Ca2NCl (R-3m) | GGA-PBEsol | atomic volume: 18.5 A^3/atom
PdPtSi2 (#31), (0 1 0) slab, 16.6 Å film | r²SCAN | E_surf: 1.67 J m⁻²